r²SCAN+rVV10 predicts that v(Te)× in hexagonal GeSb₂Te₄ (site 6c at 0 0 0.13, Te-rich) has a ΔEf of 1.58 eV.